{"compound": "dehydroxylated α-quartz SiO₂(0001) with a siloxane-bridge termination", "system": "band of the symmetric N-C stretch of CH3 bonded to N (mixed with the rock of CH3 bonded to N; Si-N stretch of N bonded to two C and Si; one mode per cell) at the reacting site after the step SiMe3(NMe2) → SiMe3* + NMe2*, 1.4 nm² supercell", "method": "GGA-PBEsol", "remark": "the product may have lower forms", "mean length of the stretching bonds [Å]": 1.451}